DFT results

At the r2SCAN+rVV10 level, Mo/W(110) (single adatom, 1.5% biaxial compression) shows a distance to the nearest W atom (at its lowest site) of 2.45 Å, a height above the clean surface's outermost atom (at its lowest site) of 1.87 Å, a Bader charge (at its lowest site) of -0.07 e and a magnitude of its Hirshfeld spin moment (at its lowest site) of 0.00 μB.